At the PBE level, In4Ga3As7 (R3m) (R3m order with 43% unlike pairs) shows a relative energy taking the R3m atomic ordering with 29% unlike-species pairs as zero of 0.354 meV atom⁻¹.
At the GFN1-xTB (tight binding) level, Sn3Si4Ge7 (#160) (R3m order with 43% unlike pairs) shows a relative energy taking the R3m atomic ordering with 29% unlike-species pairs as zero of -11.30 meV atom⁻¹.
At the PET-OMAD-S (machine-learned potential) level, Ga4Al3P7 (#160) (R3m order with 43% unlike pairs) shows a relative energy taking the R3m atomic ordering with 29% unlike-species pairs as zero of 0.701 meV atom⁻¹.